Calculated properties

## ordered Cd₀.₈Mg₀.₂S₀.₆Se₀.₄ (Cm, no. 8)
SevenNet-0 (machine-learned potential) results
θ_D from elastic constants: 190.8 K